We ran r²SCAN on Pt2Zr2Hf in P4/mbm and found that its reflectivity for light of wavelength 450 nm is 46 %, its reflectivity for light of wavelength 550 nm is 57 %, its reflectivity for light of wavelength 633 nm is 60 % and its reflectivity for light of wavelength 650 nm is 60 %.
We ran r²SCAN on FeCoRuAl in F-43m and found that its reflectivity for light of wavelength 450 nm is 56 %, its reflectivity for light of wavelength 550 nm is 62 %, its reflectivity for light of wavelength 633 nm is 58 % and its reflectivity for light of wavelength 650 nm is 57 %.
We ran r²SCAN on Zr3TiAs2P2 in P3m1 and found that its reflectivity for light of wavelength 450 nm is 44 %, its reflectivity for light of wavelength 550 nm is 48 %, its reflectivity for light of wavelength 633 nm is 50 % and its reflectivity for light of wavelength 650 nm is 50 %.
When GaPt3BaSi in Cmcm is calculated with r²SCAN, the reflectivity for light of wavelength 450 nm is 40 %, the reflectivity for light of wavelength 550 nm is 40 %, the reflectivity for light of wavelength 633 nm is 47 % and the reflectivity for light of wavelength 650 nm is 48 %.
When Ga4Ag8La in I4/mmm is calculated with r²SCAN, the reflectivity for light of wavelength 450 nm is 63 %, the reflectivity for light of wavelength 550 nm is 68 %, the reflectivity for light of wavelength 633 nm is 69 % and the reflectivity for light of wavelength 650 nm is 70 %.
We ran r²SCAN on PtMg5Y in Cmcm and found that its reflectivity for light of wavelength 450 nm is 68 %, its reflectivity for light of wavelength 550 nm is 71 %, its reflectivity for light of wavelength 633 nm is 72 % and its reflectivity for light of wavelength 650 nm is 73 %.
When IrPd2Te4 in C2/m is calculated with r²SCAN, the reflectivity for light of wavelength 450 nm is 52 %, the reflectivity for light of wavelength 550 nm is 54 %, the reflectivity for light of wavelength 633 nm is 57 % and the reflectivity for light of wavelength 650 nm is 58 %.
We ran r²SCAN on Ag12Ba in I4/mmm and found that its reflectivity for light of wavelength 450 nm is 75 %, its reflectivity for light of wavelength 550 nm is 81 %, its reflectivity for light of wavelength 633 nm is 83 % and its reflectivity for light of wavelength 650 nm is 83 %.
We ran r²SCAN on Rh4Mn3Si in I4/mmm and found that its reflectivity for light of wavelength 450 nm is 46 %, its reflectivity for light of wavelength 550 nm is 50 %, its reflectivity for light of wavelength 633 nm is 54 % and its reflectivity for light of wavelength 650 nm is 55 %.
We ran r²SCAN on AgRuZr2 in P4/mmm and found that its reflectivity for light of wavelength 450 nm is 44 %, its reflectivity for light of wavelength 550 nm is 49 %, its reflectivity for light of wavelength 633 nm is 54 % and its reflectivity for light of wavelength 650 nm is 56 %.
We ran r²SCAN on Ta2RhAl3 in P63/mmc and found that its reflectivity for light of wavelength 450 nm is 50 %, its reflectivity for light of wavelength 550 nm is 48 %, its reflectivity for light of wavelength 633 nm is 51 % and its reflectivity for light of wavelength 650 nm is 52 %.
When Pd14SnSb in P4/mmm is calculated with r²SCAN, the reflectivity for light of wavelength 450 nm is 58 %, the reflectivity for light of wavelength 550 nm is 60 %, the reflectivity for light of wavelength 633 nm is 64 % and the reflectivity for light of wavelength 650 nm is 65 %.